a-InGaZnO4 obtained at a quenching rate of 270 K ps⁻¹, Zn atom (bonded to 3 O; to 4 O without the defect; 1.67 Å from the defect) at an O vacancy (charge 0; the missing O was bonded to 1 Ga and 2 Zn; nearest metals Ga at 1.5 Å, Zn at 1.7 Å, Zn at 1.9 Å, Ga at 2.7 Å and Ga at 2.7 Å); r2SCAN meta-GGA (remark: not checked against measurements; a learned potential made the glass; includes a lasting rearrangement of the glass; with the core hole its sign may differ); initial-state Zn 1s core-level binding energy shift relative to the Zn average in the defect-free film: 0.34 eV; initial-state Zn 1s core-level shift (CLS) from the same atom's binding energy in the pristine structure: 0.86 eV